Simulation summary

r²SCAN+rVV10 run on α-cristobalite SiO2(101) with 4.9 single silanols per nm², band of the O-H stretch of weakly hydrogen-bonded OH bonded to Si (one mode per cell) at the reacting site before the step O-H* + RuCp2 → O-Ru(C5H5)* + CpH, 1.6 nm² cell (remark: such values missed their lab check in r2SCAN+rVV10; rough for a hydrogen-bonded group) finished: anharmonic wavenumber (Morse estimate) = 3500 cm-1